Calculated properties

hydrogenated amorphous silicon carbonitride (SiCN:H) with 39% H (modelled as Si36N22C28H54), reaction Si-H + H2S → Si-SH + H2 of one molecule with one Si-H bond, at one 1.49 Å bond picked for a low transition state, with the attacked Si bonded to 1 H, 2 N and 1 C, and the leaving H to 1 Si, in the product / r2SCAN+rVV10 (remark: the glass is a bond-switching model) / internuclear distance r between the attacked silicon and the sulfur of the attacking molecule: 2.20 Å